Calculated properties

Within rSCAN, Ta (Im-3m) is found to have a density of states within about 0.4 eV of the Fermi level of 1.301 states/eV per atom.

Within BLYP, Mo6MgCd (Pm-3) (1 + 1 superlattice) (remark: doubtful: the average over energy may be far from the value at the Fermi level itself, and can even change the other way) is found to have a density of states within about 0.4 eV of the Fermi level of 0.648 states/eV per atom.

Au1 B4 Mg1 (P6/mmm) (1 + 1 superlattice) was studied in DFT (PBEsol), where its density of states within about 0.4 eV of the Fermi level equals 0.285 states/eV per atom.

Pt1 Ru1 V2 (Pmmm) (4 + 4 superlattice) was studied in DFT (PBEsol), where its density of states within about 0.4 eV of the Fermi level equals 1.106 states/eV per atom.

3R-NbSe₂ (R3m) was studied in rVV10, where its density of states within about 0.4 eV of the Fermi level equals 0.757 states/eV per atom, its shear modulus (Hill average) equals 23.20 GPa, its Young's modulus (Hill average) equals 59.59 GPa, its elastic constant C11 equals 134.3 GPa, its elastic constant C12 equals 45.88 GPa and its elastic constant C13 equals 13.93 GPa.

Within r2SCAN meta-GGA, YZn2Al2 (P4/nmm) is found to have a density of states within about 0.4 eV of the Fermi level of 0.249 states/eV per atom.

Within DFT-LDA, LaPd2SbAs (P4/nmm) is found to have a density of states within about 0.4 eV of the Fermi level of 0.386 states/eV per atom.

Within DFT (PBEsol), TiNbAl2 (P4/mmm) (3 + 3 superlattice) (remark: doubtful: the k-mesh, or the interpolation on it, may be too coarse) is found to have a density of states within about 0.4 eV of the Fermi level of 0.659 states/eV per atom.

Within r2SCAN meta-GGA, YNi2Sb (P63/mmc) is found to have a density of states within about 0.4 eV of the Fermi level of 0.616 states/eV per atom.

ordered Pd₂Al₁.₅Ga₁.₅ (P2/c) (2 + 2 superlattice) was studied in DFT (PBEsol) (remark: doubtful), where its density of states within about 0.4 eV of the Fermi level equals 0.265 states/eV per atom.

Within DFT (PBEsol), Cr4CoNiB4 (Pmmm) (1 + 1 superlattice) is found to have a density of states within about 0.4 eV of the Fermi level of 0.692 states/eV per atom.

Within DFT (PBEsol), Ag1 Sb1 Te1 (Pnma) is found to have a density of states within about 0.4 eV of the Fermi level of 0.157 states/eV per atom.

Within rSCAN, NiSi2 (Fm-3m) is found to have a density of states within about 0.4 eV of the Fermi level of 0.271 states/eV per atom.

Ni2TeS6 (P-31m) was studied in DFT-LDA, where its density of states within about 0.4 eV of the Fermi level equals 0.540 states/eV per atom.

Within PBEsol+D3, bcc Ag is found to have a density of states within about 0.4 eV of the Fermi level of 0.270 states/eV per atom.

Co4 Ni1 Pt1 (P6/mmm) was studied in DFT-LDA, where its density of states within about 0.4 eV of the Fermi level equals 1.136 states/eV per atom, its spin polarisation near the Fermi level equals -63.46 %, its largest spin moment on one atom equals 1.685 μB and its orbital moment of the most magnetic element equals 0.045 μB.

Within DFT (PBEsol), ordered CoAlSi₀.₅Ge₀.₅ (P4/nmm) (2 + 2 superlattice) is found to have a density of states within about 0.4 eV of the Fermi level of 0.527 states/eV per atom.

Within r2SCAN meta-GGA, ordered BaZn₂Si₁.₅Ge₀.₅ (Amm2) is found to have a density of states within about 0.4 eV of the Fermi level of 0.163 states/eV per atom.

Within HSE06 hybrid DFT, rock-salt ZrC (Fm-3m) is found to have a density of states within about 0.4 eV of the Fermi level of 0.108 states/eV per atom.

Within HSE03, Ge3 Pd4 Sr2 Zn1 (P-4m2) is found to have a density of states within about 0.4 eV of the Fermi level of 0.442 states/eV per atom.

Within r2SCAN meta-GGA, As2 Ru3 (P-3m1) is found to have a density of states within about 0.4 eV of the Fermi level of 0.665 states/eV per atom.

Ti3V3MoFe (R3) (1 + 1 superlattice) was studied in v2-sregTM, where its density of states within about 0.4 eV of the Fermi level equals 1.176 states/eV per atom.

Cd2 Co1 Cu3 Mg2 (P4/mmm) (2 + 2 superlattice) was studied in DFT-LDA, where its density of states within about 0.4 eV of the Fermi level equals 0.508 states/eV per atom and its spin polarisation near the Fermi level equals -19.30 %.

Au1 Cu1 In1 Ni1 (P4₂/mmc) was studied in HSE06 hybrid DFT, where its density of states within about 0.4 eV of the Fermi level equals 0.288 states/eV per atom.